Calculated properties

Calculations on the reaction O-SiMe2(NMe2)* + H2O → O-SiMe2(OH)* + HNMe2 (co-reactant's ligand exchange; following O-H* + SiMe2(NMe2)2 → O-SiMe2(NMe2)* + HNMe2; the grafted Si is bonded to one O of the surface) on amorphous SiO2 with 4.1 OH per nm² (1.45 nm² cell) with ωB97M-V//r²SCAN+rVV10 with a CCSD(T) cluster correction (remark: r2SCAN+rVV10 missed its lab check on barriers; a higher saddle may lie on the way; one patch of a glass that a learned potential made; the saddle covers only a later part of the step) yield an activation energy with respect to the adsorbed reactant of 0.67 eV, an energy of the transition state above the separated reactants of 0.15 eV, a reverse barrier from the adsorbed products of 0.92 eV and an overall energy barrier including desorption (largest rise from any state to a later one) of 0.69 eV.
Calculations on the etch step (*Si)2(*SiH)GeF + HF(g) → (*Si)(*SiH)GeF2 + *SiH (HF breaking the Ge-Si back bond; Ge in place of the reacting Si atom) on Si(100)-(2×1), with one H on each dimer atom (1.18 nm² cell) with ωB97M-V//r²SCAN+rVV10 (remark: r2SCAN+rVV10 missed its lab check on barriers) yield a reaction barrier with respect to the adsorbed reactant of 2.11 eV, a ΔE_TS (relative to the separated reactants) of 1.56 eV and a barrier height for the reverse reaction of 1.60 eV.